{"formula": "α-cristobalite SiO2(101) with 4.9 NH2 per nm²", "case": "etch step (*O)3Si(NH2) + HF(g) → (*O)3SiF + NH3(g) (HF replacing NH2, with a neighbouring group of the surface as the proton's relay), 1.63 nm² cell", "xc": "HSE06-D3(BJ)//r²SCAN+rVV10 with a CCSD(T) cluster correction", "remark": "not checked against measurements; the surface is metastable, as it has a lower form", "adsorption energy before reaction (negative if bound) [eV]": -0.55, "reaction energy (from the separated reactants to the separated products) [eV]": -0.83, "reaction energy (from the separated reactants to the adsorbed products, before desorption) [eV]": -1.10, "desorption energy of the gaseous product [eV]": 0.28}